Computed values

Q: What does DFT-LDA give for Co at the Σ3 (112) symmetric tilt boundary with a [1-10] tilt axis in fcc copper (substituting for Cu, 6.39 solute atoms per nm²) (remark: the solute's site lies off the boundary plane)?
A: The Co solute magnetic moment is 1.37 μ_B.